DFT results

1. slab of Si(111) whose top-layer atoms are each capped with one H, etch step (*Si)Si(OH)3 + H2O(g) + H2O(g) → *SiH + H2O(g) + Si(OH)4(g) (H2O breaking the last Si-Si back bond, with a second H2O as the proton's relay; once the site has reacted with 2 H2O), simulation cell of 1.15 nm²: r2SCAN+rVV10 (remark: may include the relief of strain in an etched pit) d(Si–H) of the new bond in the product 1.47 angstrom